Calculated properties

Ti(OiPr)4 adsorbed on bare Mo(110), 0.65 intact molecules per nm² by rev-vdW-DF2 → shortest bond from adsorbate O to surface Mo 2.14 Å